First-principles data

Formula & System & Theory & Remark & Result \\
\hline
gas-phase dissociation Si(NMe2)3(OMe) → Si(NMe2)2(OMe) + NMe2 & - & ωB97M-V//ωB97X-D3(BJ) & not checked against measurements & bond dissociation energy at 0 K 4.38 eV \\
baddeleyite-type hafnia & Rh at an interstitial site, N↑ − N↓ equivalent to 1 μB at q = +2 and 0 μB at q = +1 & DD-r2SCAN & such values missed their lab check & emission width at 0 K (electron capture at charge +2) 0.51 eV \\
OH-terminated amorphous SiO$_{2}$ (4.1 OH nm⁻²) & band of the antisymmetric C-H stretch of CH3 bonded to C (5 modes per cell) at the reacting site before the step O-H* + O-Hf(NEtMe)3* → (O)2Hf(NEtMe)2* + HNEtMe (earlier: Hf(NEtMe)4 binds at O-H and loses NEtMe as HNEtMe), 1.5 nm² supercell & GGA-PBEsol & not checked against measurements; one small patch, and a learned potential made the glass; rough, from few k-points & infrared intensity (per cell, summed over both in-plane directions) 70 km/mol \\
La-doped wurtzite AlN with La on 16.7% of cation sites & (0001) film, in-plane biaxial strain -2%, a single quasi-random Al$_{40}$La$_{8}$N$_{48}$ configuration & r2SCAN+rVV10 & - & mean Born effective charge of Al (perpendicular to c) 2.60 e; mean Born effective charge of Al (along c) 2.72 e; mean Born effective charge of La (perpendicular to c) 3.84 e; mean Born effective charge of La (along c) 4.03 e; mean Born effective charge of N (perpendicular to c) -2.80 e; mean Born effective charge of N (along c) -2.94 e \\